DFT results

formula & space group & method & result \\
\hline
Ag3Pd & I4/mmm & HSE06 & energy of formation -0.10 eV/atom \\
SrInAlTeSe$_{3}$ & Aem2, no. 39 & PET-MAD-S 1.6 (machine-learned potential) & volume 30.6 Å³/atom \\
NaRhTe$_{2}$ (sodium rhodium telluride) & R-3m, no. 166 & r2SCAN & lowest optical phonon at the zone centre (negative if imaginary) 96.48 cm⁻¹ \\
Mn$_{3}$Pb intermetallic & Cmcm, no. 63 & PBEsol & density 11.00 g/cm³; mean distance to the nearest neighbour 2.477 Å; lattice constant a 5.513 Å; lattice constant b 9.549 Å; lattice constant c 4.266 Å; mean distance from the Mn site to its 12 nearest neighbours 2.692 Å \\